DFT results

At the B3LYP level, CuSc2AlO5 in P3m1 shows a computed band-gap energy of 1.95 eV.